Computed values

compound	space group	case	method	density of states within about 0.4 eV of the Fermi energy [states/eV per atom]
CaMg₂Rh	Cmcm, no. 63	neutral antisite Rh on the Mg sublattice (Rh_Mg), 32-atom cell	PBEsol	0.553